| Crystal | Case | Method | Remark | Result |
|---|---|---|---|---|
| reaction Si3H8* + F* → SiH3SiH2SiH2* + HF* on Si-terminated TaSi2(10-12) precovered with 15.7 F per nm² | A = 1.53 nm² | RPBE//rev-vdW-DF2 | the layer has a lower arrangement that the search missed; the barrier may be far too high, as the path may not begin at the reactant's lowest pose; the surface itself rearranges; the layer rearranges into a higher form than its reference, and a lower one may exist; the search may have missed a lower arrangement of the layer; may include a further rebuilding of the surface; the clean surface was searched harder than the layer; it binds differently on the clean surface; the clean surface's value is doubtful | transition-state destabilization relative to the clean surface, both energies referenced to the gas (positive = less stable) 1.75 eV |
| gas-phase ion-pair formation e⁻ + Y(NH2)(NEtMe)2 → Y(NH2)(NEtMe)⁻ + NEtMe⁺ (rearranged) + e⁻ | - | PBE0-D3(BJ)//ωB97X-D3(BJ) | not checked against measurements | thermochemical reaction threshold ΔE(0 K) 8.04 eV |
| the gas-phase dissociative ionization e⁻ + NbCl5(C2H4) → NbCl4(C2H4)⁺ + Cl + 2 e⁻ | - | B2GP-PLYP-D3(BJ)//ωB97X-D3(BJ) | not checked against measurements | thermochemical reaction threshold ΔE(0 K) 10.43 eV |
| adsorbate-free Ru(0001) surface | ordered monolayer of the alcohol C10H5F17O (R-OH → RO* + ½ H2, R = 1H,1H,2H,2H-perfluorodecyl), molecular coverage 2.65 nm⁻², 1 per periodic cell | optB88-vdW on rev-vdW-DF2 geometries | not checked against measurements; noisy by about 0.05 eV | substrate work function before coating 5.33 eV |